DFT results

AMSET without the carriers' screening of phonons (r2SCAN's bands fitted to HSE06's, with spin-orbit coupling) run on Hg2S3Zn (No. 36) finished: electron mobility at 600 K (AMSET) = 117 cm²/Vs, peak n-type thermoelectric power factor S²σ at 600 K from AMSET = 3.1 μW/(cm K²), Seebeck coefficient calculated with AMSET at 600 K and an electron concentration of 10¹⁹ cm⁻³ = -143 uV/K, maximum figure of merit zT under electron doping at 600 K using an assumed lattice thermal conductivity = 0.16, AMSET electron mobility along the second-best axis at 600 K = 119 cm²/Vs, polar optical phonon scattering rate of electrons in the pure crystal at 600 K = 103.9 per ps
r2SCANh run on BeHgSi2P4 (I-4) finished: net magnetic moment μ = 0.00 Bohr magnetons per atom